Simulation summary

TaCl5 adsorbed on amorphous Al2O3 with 7.2 F per nm², coverage 0.90 per nm², intact / r²SCAN+rVV10 in VASP (remark: not checked against measurements; one small patch, and a learned potential made the glass; the surface is metastable, as it has a lower form; a bond of the surface opens) / adsorption energy (negative if bound): -1.49 eV
CH3Br adsorbate on the silicon-terminated (112) face of tetragonal-phase MoSi2 / rev-vdW-DF2 (remark: this method missed its lab check) / adsorption energy (negative if bound): -0.43 eV / formation energy (against CH4(g), HBr(g) and H2(g)): 0.33 eV
SnEt4 adsorbed on α-cristobalite SiO2(101) with 4.9 single silanols per nm², adsorbed without dissociation, 0.61/nm² / RPBE-D3//r²SCAN+rVV10 (remark: the same calculation in r2SCAN+rVV10 missed its lab check) / adsorption energy (negative if bound): -0.65 eV
MoCl4(ads) on NH-precovered Mo(110) with a NH areal density of 7.1 × 10^14 cm⁻², in-plane cell area 1.12 nm² / r²SCAN+rVV10//rev-vdW-DF2 (remark: the same calculation in rev-vdW-DF2 missed its lab check on clean surfaces; the layer rearranges into a higher form than its reference, and a lower one may exist; it may split as it lands; the layer has a lower arrangement that the search missed; the search may have missed a lower arrangement of the layer) / adsorption energy (negative if bound): -5.05 eV
dicobalt hexacarbonyl tert-butylacetylene adsorbed on bare CoSi2(111), ending in a Si-Co-Si trilayer, adsorbed without dissociation, 0.91/nm² / r²SCAN+rVV10 (remark: not checked against measurements) / adsorption energy (negative if bound): -0.94 eV
SiH3(NMe2) adsorbed on bare β-Si3N4(0001), adsorbed without dissociation, 0.67/nm² / ωB97M-V//r²SCAN+rVV10 (remark: not checked against measurements; the surface is metastable, as it has a lower form; at best metastable, as a reacted form is lower in r2SCAN+rVV10) / adsorption energy (negative if bound): -2.38 eV
SF6 on Si(111) terminated by one H atom per surface Si atom, adsorbed without dissociation, 0.87/nm² / ωB97M-V//r²SCAN+rVV10 (remark: not checked against measurements) / adsorption energy (negative if bound): -0.18 eV
SiCl3CH3 adsorbed on Si-terminated NiSi2(111) / rev-vdW-DF2 (remark: this method missed its lab check) / adsorption energy (negative if bound): -0.41 eV / formation energy (against CH4(g), SiH4(g), HCl(g) and H2(g)): -2.79 eV